Ca segregated to the coincidence interface between Cu(111) and Ru(0001), solute coverage 1 atom per 0.72 nm², 13:12 coincidence cell, 16.1° rotation, Ru strained -2.7% and -2.7% / DFT (r2SCAN) (remark: not checked against measurements; an idealized interface, with no sites tried inside the Ru; the conductor would break within itself first) / energy change on moving the solute from a substitutional site in bulk copper to the ruthenium fracture surface (negative if bound): -2.96 eV